Ra substituting for Rb in RbCaF3 (space group Pm-3m) (1 in 7) was studied in r²SCAN, where its lattice constant a equals 4.491 Å, its mean distance from the doped site to its 12 nearest neighbours equals 3.001 Å and its change in volume per atom equals 2.135 %.
Within DFT-LDA, CoP (space group Pnma) is found to have a density of states within about 0.2 eV of the Fermi level of 0.545 states/eV per atom.
Within vdW-DF, VSe₂ (space group P-3m1, trigonal) is found to have a density of states within about 0.2 eV of the Fermi level of 0.568 states/eV per atom, a mean Fermi velocity of 3.278 10⁵ m/s, a spin polarisation near the Fermi level of -2.31 % and a largest spin moment on one atom of 0.615 μB.
Within PET-OMat-S+D3(BJ) (machine-learned potential), Zr₃Si₂GeN₈ (space group C2, monoclinic) is found to have an energy of formation of -1.17 eV/atom.